Computed values

Crystal	Space group	Case	Theory	Remark	Result
sinoite (disilicon dinitride oxide)	-	F substitutional on O (F(O)), N↑ − N↓ equivalent to 0 μB at q = +1 and 1 μB at q = 0	DFT-r2SCAN	one charge is never the lowest (negative U)	mass-weighted displacement ΔQ between the charge states (+1/0) 5.49 amu^½ Å; largest displacement of an atom between the charge states (+1/0) 0.96 Å
reaction RhCp(CO)2* + O* → RhCp(CO)* + CO2* on Rh(211) precovered with 7.9 O per nm²	-	1.78 nm² surface supercell	harmonic transition-state theory on rev-vdW-DF2	this method missed its lab check on clean surfaces' barriers; the layer rearranges into a higher form than its reference, and a lower one may exist; an adsorbate's ring lies on the surface, and has nearly left its metal; the barrier may be too low, as DFT didn't follow the whole path; may be too fast, as any rise to the separated fragments isn't counted	log10 of the forward rate constant in s⁻¹ (200 °C, per site at unit coverages) -2.0; log10 of the forward rate constant in s⁻¹ (300 °C, per site at unit coverages) 0.6; log10 of the forward rate constant in s⁻¹ (400 °C, per site at unit coverages) 2.5
Mo3Al	Pm-3n	In on Al's site, rich limits set by the pure elements or spontaneous vacancies, ignoring other compounds	optB86b-vdW on r2SCAN geometries	not checked against measurements	solution energy (Mo-rich, In from bulk In) 0.75 eV; solution energy (Al-rich, In from bulk In) 1.66 eV
the gas-phase ligand exchange IrH2F4 + AlH3 → IrH3F3 + AlH2F	-	-	PBE0-D3(BJ)//ωB97X-D3(BJ)	not checked against measurements; a species has a lower, rearranged form; strong spin-orbit coupling is left out; a species is a high-lying quartet, not what would really form	reaction enthalpy at 298 K -122.2 kJ/mol
pristine Cu(111)	-	surface Cu atom (bonded to 9 Cu, and to C of the adsorbate; level with the adsorbate-free surface's top heavy atom; one of 3 alike) beside the adsorbed product of the step NMe2* → NMe* + CH3* (earlier: NMe2 is adsorbed alone), adsorption density 1.14 nm⁻²	r2SCAN ΔSCF on r2SCAN+rVV10 geometries	its lab check passed, but had no case like this; the product may have lower forms	core-level Cu 2p3/2 binding energy (from the Fermi level, calibrated to one measured line) 932.64 eV; core-level Cu 2p3/2 binding-energy shift (relative to the substrate's own line) -0.16 eV; initial-state part of the Cu 2p3/2 shift (relative to the substrate's own line) -0.19 eV; final-state (screening) part of the Cu 2p3/2 shift (relative to the substrate's own line) 0.03 eV
molybdenum mononitride (MoN)	#62	Au diffusion via vacancies, on the Mo site, paired with a V_Mo, axes b < c < a	optB86b-vdW on r2SCAN geometries	not checked against measurements; the perfect host can distort, which makes this less sure; a structure wasn't relaxed in its final electronic state; activation energies built on it missed their lab check	migration barrier (along [010]) 3.38 eV; upper bound on the migration barrier (within the (001) plane) 3.55 eV; upper bound on the migration barrier (in all three dimensions) 3.60 eV; top of the highest hop in which the guest moves (above the lowest guest-vacancy pair) 3.38 eV
V2AlC	P63/mmc	Ta migration by the vacancy mechanism, on Al's site, paired with a vacancy of Al	optB86b-vdW on r2SCAN geometries	the same calculation in r2SCAN missed its lab check; diffusion in real samples may be far faster	activation energy of diffusion with equilibrium vacancies (against bulk Al) 4.04 eV
V_N carrying 2 extra H atoms near the Si3N4/Si(001) heterointerface	-	3.7 Å from interface 1 on the amorphous Si3N4 side	TASK	one site in one model; one charge is only metastable; the glass itself may hold the carrier; the defect moves or rebonds away from this site; the same calculation in HSE06 missed its lab check	transition level above valence band of Si (0/-1) -0.63 eV
wurtzite GaN alloyed with Be and Zr at 25% and 25% of the cation sites, respectively	-	zero stress, one Ga24Be12Zr12N48 SQS supercell, coherent switching path through the planar layered-hexagonal structure	DFT-PBEsol	not checked against measurements	switching barrier 201.7 meV per formula unit; energy of the reversed state relative to the start, with the dopants left in place 16.7 meV per formula unit; spontaneous polarization (half the charge switched along c) 106.4 μC/cm²
wurtzite ZnO(0001) capacitor with short-circuited Ag(111) electrodes	-	8-cation-plane slab, fcc Ag epitaxially strained to the slab, atomically abrupt contacts, no domain walls	RPBE on r2SCAN+rVV10 geometries	not checked against measurements; sensitive to the k-mesh; a band edge is near the Fermi level in r2SCAN+rVV10, so carriers may spill into the film	out-of-plane electric field in the film (negative if it opposes the polarization) -1.7 MV/cm
single N atom on the Ru(0001) surface bearing 3.1 MeC(NMe)2 per nm²	-	1.59 nm² cell, Me-amd: N,N'-dimethylacetamidinate	r2SCAN+rVV10//rev-vdW-DF2	the same calculation in rev-vdW-DF2 missed its lab check on clean surfaces; the clean surface's cell may differ in width	change in adsorption energy from the clean surface (positive if weaker) 0.11 eV
am-Ta2O5 with a surface OH concentration of 4.7 per nm²	-	Hf atom (bonded to 4 Cl, and to 2 O of the surface) of intact adsorbed HfCl4, adsorption density 0.79 nm⁻²	HSE06 ΔSCF on r2SCAN+rVV10 geometries	its lab check passed, but had no case like this; one small patch, and a learned potential made the glass; the surface is metastable, as it has a lower form; its calibration, in a metal, may not carry over; less sure for a transition metal in a compound	core-level Hf 4f7/2 binding energy (from the vacuum level of the adsorbate-free surface, calibrated to one measured line) 21.83 eV
alpha-quartz SiO2	P3221	F on O's site next to a vacancy of O, net spin 0 μB at charge +3 and 1 μB at charge +2, in a metastable form at charge +2	DFT-HSE06	one charge is never the lowest (negative U); the pair isn't bound at some charges; an unsure charge correction; one vibration describes it poorly; from an extrapolated curve; such barriers missed their lab check, and real ones can be far lower	Marcus capture barrier (electron capture at charge +3) 0.20 eV; Marcus capture barrier (hole capture at charge +2) 0.00 eV
pristine Au(111)	-	surface Au atom (bonded to 9 Au, and to Cl of the adsorbate; level with the adsorbate-free surface's top heavy atom; one of 3 alike) beside the adsorbed product of the step MoO2Cl2 → MoO2Cl* + Cl*, adsorption density 0.86 nm⁻²	RPBE ΔSCF on r2SCAN+rVV10 geometries	its lab check passed, but had no case like this; the real surface's full reconstruction is left out; the product may have lower forms	core-level Au 4f7/2 binding energy (from the Fermi level, calibrated to one measured line) 83.55 eV; core-level Au 4f7/2 binding-energy shift (relative to the substrate's own line) -0.39 eV
BN	F-43m	Mn on B's site, charge 0, spin 2, about D2d symmetry, nucleus: B with 4 N at 1.54 to 1.58 Å, 2.6 Å from the atom with the most spin, mean of 8 alike	DD-PBE0 on HSE06 geometries	the ground state is unsure; the sign means little, as η is near 1	quadrupole coupling eQVzz/h of ¹¹B -0.24 MHz
Sn replacing Ti at the (131) twin boundary of C54-type TiSi2	-	2.74 solute atoms per nm², with a the shortest axis and c the longest	PBEsol + Landauer transport	the same calculation in r2SCAN missed its lab check on pure metals' clean boundaries; the solute changed the boundary's structure; may not be converged	specific resistance added to the clean boundary's 0.3 fΩ m²; specific resistance 2.22 fΩ m²; mean electron reflection probability 58.0 %; Landauer conductance per area 0.2611 ×10¹⁵ S/m²
adsorbed methanol (MeOH) on the bare (100) facet of NiO	-	undissociated, 0.73 molecules/nm²	r2SCAN+rVV10	not checked against measurements; no Hubbard U	adsorption energy (negative if bound) -0.87 eV
silicon (Si)	-	Sn on a lattice site adjacent to Zn on a lattice site (Sn(Si)–Zn(Si)), lowest formation energy configuration for each q	DFT-HSE06	-	lowest principal value of the elastic dipole (positive if it expands the crystal) (charge -1, Fermi level at the valence band top) 2.3 eV; middle principal value of the elastic dipole (positive if it expands the crystal) (charge -1, Fermi level at the valence band top) 11.0 eV; highest principal value of the elastic dipole (positive if it expands the crystal) (charge -1, Fermi level at the valence band top) 11.0 eV
4H-silicon carbide	-	P substitutional on C adjacent to a vanadium substitutional on Si, 4H polytype, charge +1, spin 1/2, on the quasi-cubic site of C and the quasi-cubic site of Si, about Cs symmetry, nucleus: V with 4 C at 1.89 to 2.40 Å, 1 P at 2.31 Å and 1 Si at 2.63 Å, part of the defect and with the most spin	PBEsol on HSE06 geometries	transition-metal guests' couplings missed their lab check; the orbital term is left out, and may be large	isotropic ⁵¹V hyperfine coupling a -75.3 MHz; axial ⁵¹V hyperfine coupling b (A∥ = a + 2b) -72.8 MHz
an S vacancy with added 2 F near the interface of amorphous HfO2 on monolayer WS2	-	1.5 Å into the monolayer WS2 from interface 1	HSE06+D3(BJ)	one site in one model; this method missed its lab check	isotropic W-183 hyperfine coupling of the atom with the most spin (charge state -3) -27.3 MHz
gaseous Ga(CH2tBu)Cl2	-	name: dichloro(neopentyl)gallium	G0W0@ωB97X-D3(BJ)//ωB97X-D3(BJ)	not checked against measurements	binding energy of occupied level 14 (counted from the highest, with levels of like energy grouped) 18.3 eV; binding energy of occupied level 15 (counted from the highest, with levels of like energy grouped) 22.4 eV; binding energy of occupied level 16 (counted from the highest, with levels of like energy grouped) 22.6 eV; binding energy of occupied level 17 (counted from the highest, with levels of like energy grouped) 24.3 eV; binding energy of occupied level 18 (counted from the highest, with levels of like energy grouped) 24.9 eV; binding energy of occupied level 19 (counted from the highest, with levels of like energy grouped) 26.6 eV
dimolybdenum carbide (Mo2C)	#60	Cl interstitial (Cl(i)), HCl and H2 partial pressures of 1 bar each, compound formation neglected	PBEsol on rescaled r2SCAN geometries	not checked against measurements; the lowest interstitial has a host atom off its site, which may take a high barrier to reach; in the undisturbed crystal it would dissolve less, bind to vacancies more strongly and perhaps move faster	log10 of the solubility in Cl atoms per host atom (100 °C) -82.4; log10 of the solubility in Cl atoms per host atom (400 °C) -48.2; log10 of the solubility in Cl atoms per host atom (800 °C) -32.2
aminated monoclinic HfO2(001), with 3.8 bridging NH2 and 3.8 bridging OH per nm²	-	band of the O-H stretch of hydrogen-bonded OH bonded to two Hf (3 modes per cell) at the reacting site before the step N-H* + HfCl4 → N-HfCl3* + HCl, 1.1 nm² cell	rev-vdW-DF2	such values missed their lab check in r2SCAN+rVV10	harmonic wavenumber (intensity-weighted mean) 2900 cm-1
Ge(100)-(2×1):H,OH with one of each on every dimer and all OH along the same edge of the row	-	N atom (in C4H13N2Si; bonded to 2 C and Si; accepting an H bond from O) of the adsorbed product of the step O-H* + SiH(NMe2)3 → O-SiH(NMe2)2* + HNMe2, adsorption density 0.78 nm⁻²	HSE06 ΔSCF on r2SCAN+rVV10 geometries	its lab check passed, but had no case like this; the product may have lower forms	core-level N 1s binding energy (from the vacuum level of the adsorbate-free surface, calibrated to one measured line) 403.51 eV
the reaction N2H4* → 2 NH2* on Ir(211) precovered with 1.6 acac per nm²	-	1.82 nm² cell, acac: acetylacetonate	optB88-vdW//rev-vdW-DF2	the same calculation in rev-vdW-DF2 missed its lab check on clean surfaces' barriers; the layer has a lower arrangement that the search missed; the layer rearranges into a higher form than its reference, and a lower one may exist; the search may have missed a lower arrangement of the layer; any barrier to entering the layer is left out	energy of the transition state relative to the gas-phase reactant -1.86 eV
the gas-phase reaction CuCl → Cu + Cl	-	-	CCSD(T)//PBE0-D3(BJ)	the program warned about an electronic state	reaction enthalpy at 298 K 363.9 kJ/mol
In-Zn-O in the amorphous phase (In:Zn at. ratio 2:1)	-	O atom (bonded to 4 Zn; 3.52 Å from the defect) at an O vacancy (charge +2; the missing O was bonded to 1 In and 3 Zn; nearest metals Zn at 1.9 Å, Zn at 2.3 Å, Zn at 2.4 Å, In at 2.5 Å and In at 3.3 Å)	DFT-r2SCAN	such values missed their lab check; a learned potential made the glass	quadrupole coupling C_Q of ¹⁷O 2.62 MHz; field-gradient asymmetry η 0.62
individual magnesium adatom on the surface of monolayer 1T-HfS2	-	-	rev-vdW-DF2	the same calculation in r2SCAN+rVV10 missed its lab check on barriers	hopping diffusion barrier in the easiest direction 0.414 eV
wurtzite AlN alloyed with Mg and Ti at 16.7% and 16.7% of the cation sites, respectively	-	(0001) film, equibiaxial strain -3%, one SQS realization (Al32Mg8Ti8N48), lowest unconstrained path found for polarization switching in 48 f.u.	DFT-PBEsol	not checked against measurements	switching barrier 80.0 meV per formula unit
O-site vacancy in an amorphous InGaZnO4 model cooled at 3 K/ps	-	mean value over the sites	HSE06 (relaxed in HSE06) + transition-state theory with r2SCAN prefactors	a learned potential made the glass; not checked against measurements	log10 of the lowest-barrier hop's rate per second (charge +2, the vacancy moves, at 100 °C) 2.9; log10 of the lowest-barrier hop's rate per second (charge +2, the vacancy moves, at 250 °C) 5.9
CH3F on η2-CuAl(001) with mixed Al/Cu termination (cell axes ordered b < c < a)	-	-	RPBE//rev-vdW-DF2	the same calculation in rev-vdW-DF2 missed its lab check	adsorption energy (negative if bound) 0.02 eV; formation energy (against CH4(g), HF(g) and H2(g)) 1.23 eV
gaseous cyclohexene	-	-	binary-encounter-Bethe (BEB) theory on G0W0 levels//ωB97X-D3(BJ)	this method missed its lab check	peak total electron-impact ionization cross section 16.3 Å²